Simulation summary

TiRu2RhAl2 intermetallic in Cmmm by r²SCAN → heat of formation -0.9 eV/atom
rock-salt HfN, +5.4% shear strain between [001] and [110] by PBEsol → lowest zone-center optical phonon frequency (negative if imaginary) 507.7 cm⁻¹
HgO (mercury oxide) in R3m, on the lattice of CdO by vdW-DF2 → calculated band gap Eg 0.0 eV [measured: unstrained HgO (Pnma): band gap 2.15 eV (300 K)]
SiGe in Cm by PBEsol → mean atomic volume 21 Å^3/atom
BiNbO4 in Cmc21 by SevenNet-0 (machine-learned potential) → heat of formation -2.1 eV/atom
BaScCu2Si2 (barium scandium copper silicide) in P-3m1 by PBEsol → in-plane ρ0 × λ (⊥ c) 18.97 10⁻¹⁶ Ω m², c-axis resistivity scaling figure of merit (ρ0λ) 31.58 10⁻¹⁶ Ω m², Poisson's ratio νH in the Hill approximation 0.235, longitudinal sound velocity vl (polycrystalline) 5.280 km/s, transverse wave speed cT in a polycrystalline solid 3.106 km/s, θD from elastic constants 381.1 K
Li2CdPbO4 (lithium cadmium lead oxide) in I-42m by WC (remark: doubtful: it includes the strain energy of another functional's geometry) → heat of formation -1.3 eV/atom
Cu2CdZrS2Se2 in Fmm2 by SevenNet-0 (machine-learned potential) → heat of formation -0.7 eV/atom
MoSi (molybdenum silicide) in P4/nmm, on the lattice of MoAl by HSE06 → calculated band gap Eg 0.0 eV
GdPb3 intermetallic in R-3m by PBEsol+U → density of states N(E) averaged over approximately EF ± 0.4 eV 0.593 states/eV per atom, electron spin polarization in an energy window around EF 6.54 %, maximum atom-resolved spin moment 6.953 Bohr magnetons
In6NP4As in R3, -2% biaxial strain in the (0001) plane by LDA → strain energy 9.161 meV per atom, average in-plane normal stress (+ tensile, − compressive) -3.232 GPa
RbPtH2 in Cmcm by HSE06 → heat of formation -0.4 eV/atom